DFT results

- InGa5N6 (P3m1): MACE-MPA-0+D3(BJ) (machine-learned potential) (remark: without LO-TO splitting) ω_max(Γ) 712 1/cm